DFT results

Calculations on a hafnium-on-strontium substitution in double perovskite TaAlSr2O6 (Fm-3m, #225) (1 in every 8 substituted) with GW (G0W0@HSE06) yield a theoretical maximum gap around the Fermi energy of 3.231 eV and a theoretical HOMO-LUMO energy gap ΔE_HL of 2.564 eV. With OFR2, we obtain for B2 AlCo a DOS within ~0.4 eV of E_F of 0.487 states/eV per atom.